DFT results

the third transition state along the aqueous fluorine anion (F⁻) etching pathway of ZrO2, modeled as Zr-O bond cleavage in the Zr(OH)3-OZr(OH)3 cluster (2 further explicit waters, etchant at 1 mol/L, a path on which the metal first binds the new group; at this point: Zr-O breaks) was studied in B3LYP-D4/C-PCM, where its d(Zr–O) for the bond to the leaving group equals 3.314 angstrom and its modulus of the imaginary frequency ω_i equals 75 cm-1.

Within B3LYP-D4/C-PCM, the second transition state in the aqueous cleavage of the Zr-O bond of Zr(OH)3-OZr(OH)3 (a cluster model of ZrO2) by HF (6 further explicit waters, etchant at 1 mol/L, a path on which the metal first binds the new group; at this point: 2 H transfers) is found to have a d(Zr–O) for the bond to the leaving group of 2.101 angstrom and a modulus of the imaginary frequency ω_i of 517 cm-1.